{"formula": "CsIBr", "sg": "I4/mmm", "xc": "r2SCAN+rVV10", "E_f [eV atom⁻¹]": -1.36}
{"formula": "AcCrO3", "sg": "Pm-3m", "xc": "HSE06", "theoretical band gap [eV]": 4.34}
{"formula": "ordered Na0.2Li0.8", "sg": "R-3m", "xc": "r²SCAN", "average volume per atom [Å^3/atom]": 24.3}
{"formula": "Sr2ZrTeO6", "sg": "C2/m", "xc": "r²SCAN", "ion-clamped dielectric constant": 5.35, "lowest optical phonon frequency at Γ [cm^-1]": -180, "highest Γ-point phonon frequency including LO–TO splitting [cm^-1]": 708}
{"formula": "ordered LaI1.5Cl1.5", "sg": "P-6", "xc": "HSE06 with spin-orbit coupling", "ΔE_valley (VBM, HSE06) [meV]": 0.000}
{"formula": "CuGe2P2", "sg": "I4_1/amd", "xc": "PBEsol, quasi-harmonic to first order", "(∂P/∂T)_V at 300 K from PBEsol [MPa/K]": 1.36, "PBEsol linear CTE along a at 300 K [ppm/K]": 6.9, "PBEsol thermal expansion coefficient of lattice parameter b at T = 300 K [ppm/K]": 6.9, "PBEsol thermal expansion coefficient of lattice parameter c at T = 300 K [ppm/K]": 2.2}
{"formula": "TlBiP2S6", "sg": "P21", "xc": "r2SCAN+rVV10", "E_f [eV atom⁻¹]": -0.44}
{"formula": "KTaB2O6", "sg": "Pmc21", "xc": "r²SCAN", "magnetization M [μB per atom]": 0.00}
{"formula": "Ca2IrH5", "sg": "I4mm", "xc": "derived from G0W0@r2SCAN (with r2SCAN's spin-orbit coupling added)", "theoretical absolute difference between the G0W0+SOC band gap and 0.95 eV [eV]": 1.08}
{"formula": "Rb2ZrTe3", "sg": "Cmc2_1", "xc": "r2SCAN+rVV10", "E_f [eV atom⁻¹]": -1.20}
{"formula": "Ca2ZnPN", "sg": "P4/mmm", "xc": "HSE06", "theoretical band gap [eV]": 0.00}
{"formula": "K2NbO3F", "sg": "I4mm", "xc": "r2SCAN+rVV10", "static relative permittivity": 89.6}
{"formula": "KLiAl2Sb2", "sg": "P-6m2", "xc": "r2SCAN+rVV10", "maximum eigenvalue of the hole effective-mass tensor [m_e]": 1.42, "energy separation to the next band at the valence band maximum [eV]": 0.60, "minimum CB to CB+1 separation ΔE_min around the CBM [eV]": 1.11, "minimum same-k energy spacing between the topmost valence band and the next near the valence band maximum [eV]": 0.37}
{"formula": "Dy3Hg3Sn2", "sg": "Cmcm", "xc": "PBEsol", "average linear CTE at 300 K from full quasi-harmonic PBEsol calculations [ppm/K]": 17.0, "degree of cancellation of the positive part of the thermal expansion by negative-γ phonon modes at 300 K with the PBEsol functional [%]": 0.0}
{"formula": "BaIn2Ga2", "sg": "I4/mmm", "case": "wavelength: 300, thickness: 10", "xc": "PBEsol", "minimum ħω_p over polarizations [eV]": 2.93, "optical reflectivity at a wavelength of 300 nm [%]": 67, "localised surface plasmon Q factor (−ε_1/ε_2) for 300 nm light": 1.15, "CIELAB L*": 84, "a*": -2, "color coordinate b*": -2}
{"formula": "LiCu3O2", "sg": "R-3m", "xc": "HSE06", "theoretical band gap [eV]": 2.61}
{"formula": "Na5Li2Hg", "sg": "P4/mmm", "xc": "r²SCAN", "width of the hyperbolic energy window [eV]": 0.00, "C* (CIE L*C*h)": 2, "CIELAB L*": 95, "a*": -1, "color coordinate b*": 2, "minimum ħω_p over polarizations [eV]": 5.50}
{"formula": "KNaLuF5", "sg": "Ama2", "xc": "r2SCAN+rVV10", "lowest optical phonon frequency at Γ [cm^-1]": 19, "highest Γ-point phonon frequency including LO–TO splitting [cm^-1]": 494}
{"formula": "zircon-type hafnium orthosilicate", "xc": "HSE06", "theoretical E_g (direct) [eV]": 7.61, "density ρ [g/cc]": 6.94, "ΔE vs. competing phases [meV atom⁻¹]": -22, "observed": "density = 7 g/cm³ (hafnon, zircon type)"}
{"formula": "tribasic sodium phosphate", "sg": "Pmn2_1", "xc": "r²SCAN", "density ρ [g/cc]": 2.51, "ΔE vs. competing phases [meV atom⁻¹]": 13, "cohesion energy [eV atom⁻¹]": 4.60, "observed": "Na3PO4 (P-421c): cohesive energy = 3550.7 kJ/mol (298 K)"}
{"formula": "SrAu2", "sg": "P6/mmm", "xc": "PBEsol", "density ρ [g/cc]": 10.85, "electronic density of states at the Fermi level N(E_F) [per eV per atom]": 0.30}
{"formula": "Ca5Rh6Sb6", "sg": "Im-3m", "xc": "PBEsol", "average linear CTE at 300 K from full quasi-harmonic PBEsol calculations [ppm/K]": 11.7, "magnitude ratio of negative to positive mode contributions to the CTE at 300 K (PBEsol) [%]": 0.0}
{"formula": "Na2MgCdP2", "sg": "Ibam", "xc": "r2SCAN+rVV10", "average volume per atom [Å^3/atom]": 21.3}
{"formula": "corundum-type titanium sesquioxide", "sg": "R-3c", "xc": "r2SCAN+rVV10", "asymmetry parameter of the electric field gradient at the titanium site": 0.00, "⁴⁹Ti quadrupole coupling constant [MHz]": 16.70}